Computed values

amorphous InGaZnO4, In atom (bonded to 6 O at 2.14 to 2.32 Å), defect-free, quenched sample 2 by HSE06 on r2SCAN geometries (remark: such values missed their lab check, which had only other elements; a learned potential made the glass) => quadrupole coupling C_Q of ¹¹⁵In -82 MHz